Compound; System; Theory; Remark; Result
free pair of neutral oxygen atoms; lowest electronic state found; scalar-relativistic r2SCAN; the basis may hold a barely bound electron too tightly; highest occupied orbital energy (0.7 Å apart) -0.86 eV
isolated neutral Ar–K atom pair; lowest electronic state found; scalar-relativistic r2SCAN; -; "highest occupied orbital energy (0.45 Å apart) -1.54 eV; highest occupied orbital energy (0.5 Å apart) -2.14 eV; highest occupied orbital energy (0.6 Å apart) -3.86 eV; highest occupied orbital energy (0.7 Å apart) -4.97 eV; highest occupied orbital energy (0.8 Å apart) -3.55 eV; highest occupied orbital energy (0.9 Å apart) -2.99 eV"
an isolated pair of neutral Ca and Cd atoms; lowest electronic state found; scalar-relativistic r2SCAN; -; "highest occupied orbital energy (0.25 Å apart) -3.86 eV; highest occupied orbital energy (0.3 Å apart) -5.10 eV; highest occupied orbital energy (0.35 Å apart) -6.07 eV; highest occupied orbital energy (0.4 Å apart) -3.30 eV; highest occupied orbital energy (0.45 Å apart) -1.12 eV; highest occupied orbital energy (0.5 Å apart) -3.32 eV"
isolated neutral Ga–Re atom pair; lowest electronic state found; scalar-relativistic r2SCAN; -; "highest occupied orbital energy (0.8 Å apart) -5.29 eV; highest occupied orbital energy (0.9 Å apart) -5.35 eV; highest occupied orbital energy (1 Å apart) -5.01 eV; highest occupied orbital energy (1.1 Å apart) -4.43 eV; highest occupied orbital energy (1.2 Å apart) -4.86 eV; highest occupied orbital energy (1.3 Å apart) -4.44 eV"